Computed values

Crystal; Case; Method; Remark; Result
H_i near the SiO2/Si0.5Ge0.5(001) interface, Si0.5Ge0.5 coherently strained to Si; host a-SiO2, depth from interface 1: 5.4 Å, bonded neighbors: 1 O at q = +1, 1 Si at q = -1; HSE; "one site in one model; this method missed its lab check"; isotropic HFCC (1H) of the atom with the largest spin population, charge state 0 1455.5 MHz
Si on Ga's site with added H near the interface of pseudomorphic Al0.25Ga0.75N on GaN(0001); 3.6 Å into the GaN from interface 1, the Ga face, (0001), of GaN against Al0.25Ga0.75N; HSE; "one site in one model; the passivant doesn't stay bonded at the defect; this method missed its lab check"; isotropic HFCC (1H) of the atom with the largest spin population, charge state +1 1179.1 MHz
hydrogen at an interstitial site near the junction of orthorhombic-phase HfO2(100) and amorphous Al2O3; host a-Al2O3, depth from interface 1: 3.5 Å, bonded neighbors: 1 O at q = +1, 2 Al at q = -1; HSE; "one site in one model; this method missed its lab check"; isotropic HFCC (1H) of the atom with the largest spin population, charge state 0 1073.5 MHz